At the r2SCAN level, Ga vacancy near the interface of coherently strained Al0.5Ga0.5N on GaN(0001) (6.2 Å into the GaN from interface 1, the Ga face, (0001), of GaN against Al0.5Ga0.5N, at a site bonded to 4 N) (remark: one site in one model; a metastable level in HSE06; the defect moves or rebonds away from this site; the same calculation in HSE06 missed its lab check) shows a transition level above valence band of GaN (+3/+2) of 0.33 eV.
According to harmonic transition-state theory on RPBE//rev-vdW-DF2, the reaction Ru(PhEt)(chd)* → Ru(cyclo[CH2CHCHCHCHCH])(PhEt)* + H* on Ru(10-15) precovered with 1.2 PhEt per nm² (1.69 nm² cell, PhEt: ethylbenzene, chd: 1,3-cyclohexadiene) (remark: an adsorbate's ring lies on the surface, and has nearly left its metal; may be too fast, as any rise to the separated fragments isn't counted) has a log10 of the forward rate constant in s⁻¹ (200 °C) of 7.9, a log10 of the forward rate constant in s⁻¹ (300 °C) of 8.8 and a log10 of the forward rate constant in s⁻¹ (400 °C) of 9.4.
At the r²SCAN+rVV10 level, the ligand transfer Cl* + BBr3 → Br* + BClBr2, which hands Br to a top Ni atom (originally bonded to 5 Cl) on (10-14) facet of NiCl2 (1.44 nm² cell) (remark: not checked against measurements) shows an adsorption energy before reaction (negative if bound) of -0.90 eV, a reaction energy (from the separated reactants to the separated products) of -0.25 eV, a reaction energy (from the separated reactants to the adsorbed products, before desorption) of -0.75 eV and a desorption energy of the gaseous product of 0.50 eV.
According to PBEsol, the [-12-10] step (for a miscut toward (0001)) on the (10-11) surface of hexagonal Co in #194 (unreconstructed, terrace ending in a close pair of planes, one layer high, from the vicinal (20-23) surface with terraces 10.0 Å wide, second lowest-energy edge termination in PBEsol, whose least coordinated atom is Co with 7 neighbours) has a lowering of the step energy by relaxation (per period) of 68 meV, a number of missing neighbours per period (within 2.92 Å, beyond the terraces') of 1.44, a step period of 2.45 Å and a step height of 1.87 Å.
At the HSE06-D3//r²SCAN+rVV10 level, InMe3 adsorbed on bare β-Si3N4(10-10) (coverage 0.76 per nm², reacted: split into InCH3 (on N) and 2 × CH3 (on Si), 2 In-C bonds opened) (remark: not checked against measurements) shows a reactive adsorption energy from the gas (negative if exothermic) of -7.56 eV.
According to r²SCAN with HSE06 band edges, B_Zr in monoclinic ZrO2 (with chemical potentials relative to the elements of 0 eV for B and 0 eV for Zr) (remark: not checked against measurements) has a formation energy with Fermi level at valence band top (charge +2) of 4.99 eV.
At the optB88-vdW//rev-vdW-DF2 level, the reaction Al(EtCp)Cl* → Al(EtCp)* + Cl* on Al-terminated NiAl(100) (remark: the same calculation in rev-vdW-DF2 missed its lab check; an adsorbate's ring lies on the surface, and has nearly left its metal) shows an activation barrier from the adsorbed reactant of 0.44 eV.
According to HSE06, the (N_O + Al_In) complex in bixbyite In2O3 in #206 (charge +2, spin 1/2, on the In site with 6 O at a mean 2.19 Å, about C1 symmetry, nucleus: In with 5 O at 2.10 to 2.17 Å, 3.04 Å from the atom with the most spin) has a quadrupole coupling eQVzz/h of ¹¹⁵In of 329 MHz, a field-gradient asymmetry η of 0.19, a net spin on the atom (in its Voronoi cell) of 0.011 electrons, a net s spin on the atom (in its PAW sphere) of -0.001 electrons, a net p spin on the atom (in its PAW sphere) of 0.002 electrons and a net d spin on the atom (in its PAW sphere) of 0.003 electrons.
According to HSE06 ΔSCF on r²SCAN+rVV10 geometries, a C atom (in C6H15InN; bonded to 3 H and In) of the adsorbed product of the step O-H* + InMe2(dmp) → O-InMe(dmp)* + CH4 (dmp = 3-dimethylaminopropyl) on hydroxylated (0001) slab of wurtzite ZnO (bridging OH: 5.6 nm⁻²) (coverage 0.92 per nm²) (remark: not checked against measurements; the slab has an unscreened polarization field; the product may have lower forms) has a core-level C 1s binding-energy shift (relative to C bonded to 3 H and In in gaseous InMe2(dmp)) of -1.50 eV.
At the r²SCAN-D4//ωB97X-D3(BJ) level, the product complex of the gas-phase ligand exchange Ti(CH3)2Cp2 + Zn(C2H5)2 → Ti(C2H5)(CH3)Cp2 + Zn(C2H5)(CH3) (singlet) (remark: not checked against measurements) shows an enthalpy at 298 K relative to the separated reactants of -30.0 kJ/mol.
At the rev-vdW-DF2 level, the reaction Si2H6* → SiH3SiH2* + H* on Si-terminated Mo3Si(110) precovered with 17.7 F per nm² (1.35 nm² cell) (remark: this method missed its lab check on clean surfaces' barriers; the surface itself rearranges; the layer rearranges into a higher form than its reference, and a lower one may exist) shows an energy of the transition state relative to the gas-phase reactant of 2.32 eV.
At the r²SCAN+rVV10 level, the etch step *TiBr3 + HBr(g) → *TiBr3-Br + H (on 1 O), where Br is shared with Ti (HBr splitting its H-Br bond; once the site has reacted with 3 HBr) on bare anatase TiO2(001) (1.28 nm² cell) (remark: other bonds change too; the product isn't quite the equation's; the surface is metastable, as it has a lower form) shows a zero-point correction to the reaction energy (from the separated reactants to the product) of 0.16 eV.